MoZrSi$_4$ [#67] by GGA-PBEsol => E$_{form}$ -0.50 eV/atom
Na$_{3}$ScAs$_{2}$ [Cmmm, orthorhombic], at a pressure of 2 GPa by r2SCAN meta-GGA => cell volume per atom 27.9 Å³/atom
NiRhCo$_2$P$_2$ [#189], at p = 15 GPa by GGA-PBE => length of lattice vector a 5.970 angstrom, c-axis lattice parameter 6.378 angstrom, density 8.639 g/cm3, average nearest-neighbor distance ⟨d$_{NN}$⟩ 2.242 angstrom, shortest center-to-vertex distance in the Co coordination polyhedron 2.323 angstrom, d$_{max}$ from Co to its first coordination shell 2.822 angstrom
ordered Hg$_{0.5}$Zn$_{0.5}$S [#156], (10-10)-plane biaxial strain: -1% by HSE06@PBE => theoretical min. direct gap 1.475 eV